First-principles data

With PBEsol ΔSCF on r2SCAN geometries, we obtain for the Ga_Si–S_Si complex in Si (charge +1, atom: S with 3 Si at 2.36 Å and 1 Ga at 2.64 Å, part of the defect) (remark: such values missed their lab check, which had only other elements; one k-point can split like atoms by about 0.3 eV; less sure, as charge may have moved towards the hole) a S 2p BE shift referenced to the sulfur-on-silicon defect with charge 0 of 0.77 eV.
Calculations on the S_O–S_O complex in alpha-quartz SiO2 in P3_221 (charge 0, atom: S with 2 Si at 2.07 to 2.09 Å, part of the defect) with r2SCAN ΔSCF (remark: such values missed their lab check, which had only other elements) yield a S 2p BE shift referenced to the sulfur-on-oxygen defect with charge 0 of -0.11 eV, a S 2p initial-state CLS vs. S_O (q = 0) of -0.04 eV and a S 2p XPS shift due to final-state effects (referenced to sulfur substituting for oxygen in the 0 charge state) of -0.07 eV.